Computed values

Formula, System, Theory, Result
GaAlSe3, "neutral Al vacancy in a sheet, 60-atom cell", r²SCAN, height between the outermost atoms 7.482 Å; mean outward shift of the defect site's first shell of neighbours 0.016 Å; largest shift of a host atom 0.415 Å
ZnBi2F12, "O incorporated on the F sublattice (site 2 of 6) in a sheet, dopant: O, 2.78%", HSE06, height between the outermost atoms 7.616 Å; mean distance from the doped site to its 2 nearest neighbours 2.103 Å; change in area per atom -0.034 %